{"compound": "polar o-phase (Pca21) ZrO2 (011) film with 8 layers of metal ions and vacuum on both sides", "system": "polar axis c, with 1 × (O replaced by N on the positive face and H⁺ added on the negative face) per 38 Å² cell", "method": "r2SCAN+rVV10", "remark": "the same calculation in HSE06 missed its lab check; sensitive to the arrangement of H; the k-mesh can miss a band edge", "ionisation energy (from the bulk band edge, polarization's positive face) [eV]": 6.30, "ionisation energy (from the bulk band edge, polarization's negative face) [eV]": 6.09}
{"compound": "perovskite SrTiO3", "system": "(111) film clamped to the lattice of SrVO3, space group P-1, pseudocubic axes a ≤ b ≤ c", "method": "LDA", "remark": "not checked against measurements", "lattice constant a [Å]": 3.810, "lattice constant b [Å]": 3.822, "lattice constant c [Å]": 3.834, "volume per formula unit [Å³]": 55.79, "mean bond angle at the anions that join octahedra [degrees]": 168.8, "largest deviation of a cell angle from 90° [degrees]": 1.5}
{"compound": "amorphous SiO2 with 4.1 Si-CH3 per nm²", "system": "etch step (*O)3Si(CH3) + HF(g) → (*O)2SiF(CH3) + *OH (HF breaking the Si-O back bond), at the Si that starts bonded to O at 1.62, O at 1.64, O at 1.67 and C at 1.85 Å, whose 1.62 Å bond breaks, 1.45 nm² cell", "method": "r2SCAN+rVV10", "remark": "one patch of a glass that a learned potential made; one site of one small amorphous model", "highest occupied level of the slab (before the step, relative to vacuum) [eV]": -7.25, "lowest unoccupied level of the slab (before the step, relative to vacuum) [eV]": -1.11, "change in the cell's outward dipole (at the transition state, from the surface before the step) [e Å]": -0.22}
{"compound": "zinc blende boron phosphide", "system": "point defect Ti_B, charge +1, Ti relaxed off the site", "method": "r2SCAN + T-matrix", "remark": "not checked against measurements", "resonant phonon-scattering frequency [THz]": 4.6}
{"compound": "Si(OH)2 + Cl channel of gas-phase SiCl(OH)2 dissociation", "method": "PBE0-D3(BJ)//ωB97X-D3(BJ)", "remark": "not checked against measurements", "bond dissociation energy at 0 K [eV]": 2.89}
{"compound": "interstitial Cl in the stack Mo(110)/amorphous SiO2/Mo(110), with 1.8 additional O/nm²", "system": "1.9 Å from the electrode's outer plane at interface 1, 8.9×10¹³ per cm²", "method": "HSE06", "remark": "one site in one model", "number of Bader electrons that the electrode gains from the defect": -0.55, "Bader charge of the Cl atom [e]": -0.60}
{"compound": "chlorine-exchanged hydroxylated α-Al2O3(0001) (15.3 bridging OH nm⁻², 5.1 nm⁻² of them replaced by Cl)", "system": "1.37 nm² cell", "method": "rev-vdW-DF2//r2SCAN+rVV10", "remark": "a rebuilt layer, which a real surface needn't reach", "shift of the vacuum level from the unmodified surface (against the potential deep in the slab) [eV]": 2.54}
{"compound": "amorphous multicomponent oxide with In, Ga and Zn cations in a mole ratio of 4:1:1", "system": "O atom (neighbours Ga at 1.81 Å (which has 4 O), In at 2.18 Å (6 O), In at 2.20 Å (5 O); 2.52 Å from the defect) at an O vacancy (charge +2; the missing O was bonded to 3 In and 1 Ga; nearest metals In at 2.2 Å, Ga at 2.2 Å, In at 2.4 Å, In at 2.7 Å and Zn at 3.0 Å), 1 eV broadening, energy scale calibrated to ZnO's measured peak", "method": "r2SCAN with a full core hole", "remark": "not checked against measurements; a learned potential made the glass; includes a lasting rearrangement of the glass", "peak cross-section of the O K-edge absorption (1st of 3 peaks) [Mb]": 0.89, "peak cross-section of the O K-edge absorption (2nd of 3 peaks) [Mb]": 0.92, "peak cross-section of the O K-edge absorption (3rd of 3 peaks) [Mb]": 0.36}
{"compound": "P replacing Al at the coincidence interface between Al3Sc(111) and Ti(0001)", "system": "one solute atom per 0.87 nm², matched at 1:4 surface cells, rotated by 0°, Ti strained by -1.6% and -1.6%", "method": "PBEsol", "remark": "not checked against measurements; an idealized interface, with no sites tried inside the Ti; a lower structure may exist; a lower, rearranged form isn't counted", "segregation energy from a substitutional site in bulk Al3Sc (negative if bound) (most stable site) [eV]": -0.87}
{"compound": "N on O's site in amorphous In-Ga-Zn oxide (In:Ga:Zn = 10:1:1)", "system": "at an O site originally bonded to Ga at 1.84 Å, In at 2.04 Å, In at 2.14 Å", "method": "r2SCAN", "remark": "a learned potential made the glass; not checked against measurements, and a related check on crystals missed; a single hole may be bound too weakly; one site in one model", "effective correlation energy U [eV]": 0.13}
{"compound": "Pca2₁ HfO2 with 6.25% Sc on cation sites, compensated by vacancies on 1.56% of O sites", "system": "stress-free, one quasi-random Hf30Sc2O63 cell, uniform polarization reversal through the tetragonal structure", "method": "PBEsol", "remark": "the same calculation in r2SCAN+rVV10 missed its lab check; real films switch at far lower fields", "intrinsic coercive field from the path's steepest slope (forward) [MV/cm]": 15.7, "intrinsic coercive field from the path's steepest slope (backward) [MV/cm]": 14.8}
{"compound": "TiO2 in its rutile form", "system": "(001) film strained 50% of the way to the lattice of WO2, space group I-4", "method": "LDA", "remark": "not checked against measurements", "strain energy relative to the stress-free cell [meV per formula unit]": 74.5, "mean in-plane stress (positive if tensile) [GPa]": 10.0, "imposed biaxial strain (positive if tensile) [%]": 3.38}
{"compound": "SiH2CH3* → SiHCH3* + H* on Co/Si-terminated CoSi2(110)", "method": "RPBE//rev-vdW-DF2", "activation barrier from the adsorbed reactant [eV]": 0.18}
{"compound": "zinc-blende InP", "space_group": "F-43m", "system": "Na on In's site, charge -2, no free-carrier scattering", "method": "HSE06 (partly with r2SCAN force constants) + T-matrix and Boltzmann transport", "remark": "the same calculation in r2SCAN missed its lab check on dopants that give free carriers; the defect's scattering is probably a little low", "lattice thermal conductivity at 300 K (1e17 defects/cm³) [W/(m K)]": 71.1, "lattice thermal conductivity at 300 K (1e18 defects/cm³) [W/(m K)]": 65.9, "lattice thermal conductivity at 300 K (1e19 defects/cm³) [W/(m K)]": 45.1, "lattice thermal conductivity at 300 K (1e20 defects/cm³) [W/(m K)]": 21.2, "lattice thermal conductivity at 300 K (1e21 defects/cm³) [W/(m K)]": 8.06}
{"compound": "an isolated pair of neutral Mo and Pd atoms", "system": "lowest electronic state found, positive if the Pd end is positive", "method": "scalar-relativistic r2SCAN", "dipole moment (2.2 Å apart) [D]": -0.92}
{"compound": "Nb(110) with 0.8 Cl per nm² on its terrace", "system": "etch step *NbCl3 + *Cl → NbCl4(g) (the Nb is an adatom, and takes Cl from the terrace), 1.23 nm² cell", "method": "RPBE//r2SCAN+rVV10", "remark": "not checked against measurements; a higher saddle may lie on the way", "activation barrier [eV]": 0.40, "reverse barrier (from the adsorbed products) [eV]": 0.07}
{"compound": "Ti", "space_group": "P63/mmc", "system": "Mo migration by the vacancy mechanism, on Ti's site, paired with a vacancy of Ti", "method": "optB86b-vdW on r2SCAN geometries", "remark": "the same calculation in r2SCAN missed its lab check on differences between solutes; a lower path may be missing", "activation energy of diffusion with equilibrium vacancies [eV]": 2.40, "activation energy of diffusion at a fixed vacancy concentration [eV]": 0.22}
{"compound": "gaseous MoF3Cl2", "system": "name: dichlorotrifluoromolybdenum", "method": "binary-encounter-Bethe (BEB) theory on Hartree-Fock orbitals with an ωB97M-V threshold", "remark": "not checked against measurements; its ionization threshold is unsure; Hartree-Fock's electronic state may differ from DFT's", "total electron-impact ionization cross section at 100 eV [Å²]": 11.8, "total electron-impact ionization cross section at 200 eV [Å²]": 10.1, "total electron-impact ionization cross section at 500 eV [Å²]": 6.35, "total electron-impact ionization cross section at 1000 eV [Å²]": 3.96}
{"compound": "IGZO (InGaZnO4)", "space_group": "P2/m", "system": "point defect Sn_In, Ga and Zn ordered in rows, charge +1, on the In site with 6 O at 2.17 to 2.23 Å, atom: Sn with 6 O at 2.08 to 2.13 Å, part of the defect", "method": "r2SCAN", "Bader charge of Sn (ground state) [e]": 2.49}
{"compound": "periclase (magnesia)", "system": "point defect Ti_i", "method": "DD-RSH-CAM", "remark": "a lower state may be missing; less sure for a partly filled d or f shell; the host's gap may be too wide; this method missed its lab check", "transition level above valence band (+3/+2) [eV]": 5.70, "transition level below conduction band (+3/+2) [eV]": 2.83, "transition level above valence band (+2/+1) [eV]": 6.34, "transition level below conduction band (+2/+1) [eV]": 2.19, "transition level above valence band (+1/0) [eV]": 7.81, "transition level below conduction band (+1/0) [eV]": 0.72}
{"compound": "2H-aluminum nitride", "system": "point defect Mo_Al, charge +1, 2 unpaired electrons", "method": "r2SCAN", "on-site force constant of Mo (softest direction) [eV/Å²]": 15.6, "on-site force constant of Mo (intermediate direction) [eV/Å²]": 29.5, "on-site force constant of Mo (stiffest direction) [eV/Å²]": 29.5}
{"compound": "the reaction CHCHCHCCH* → CHCHCH* + CHC* on Al-terminated RuAl(100)", "method": "harmonic transition-state theory on RPBE//rev-vdW-DF2", "log10 of the forward rate constant in s⁻¹ (200 °C)": -0.3, "log10 of the forward rate constant in s⁻¹ (300 °C)": 2.2, "log10 of the forward rate constant in s⁻¹ (400 °C)": 4.0, "log10 of the backward rate constant in s⁻¹ (300 °C, per site at unit coverages)": 4.7}
{"compound": "cyclopentadienyl adsorbates on rhodium (211)", "system": "1.07 nm² cell", "method": "optB88-vdW//rev-vdW-DF2", "remark": "not checked against measurements", "mean formation energy per adsorbate (0.9 per nm², against CH4(g) and H2(g)) [eV]": 3.55, "mean formation energy per adsorbate (1.9 per nm², against CH4(g) and H2(g)) [eV]": 3.59, "mean formation energy per adsorbate (2.8 per nm², against CH4(g) and H2(g)) [eV]": 3.83, "mean formation energy per adsorbate (3.7 per nm², against CH4(g) and H2(g)) [eV]": 4.30}
{"compound": "Cu2As", "space_group": "P4/nmm", "method": "PBEsol", "remark": "not checked against measurements", "electron-phonon coupling constant λ": 0.427, "transport electron-phonon coupling constant λ_tr (along a)": 0.471, "transport electron-phonon coupling constant λ_tr (along c)": 0.413, "logarithmic average phonon energy ω_log [meV]": 10.9}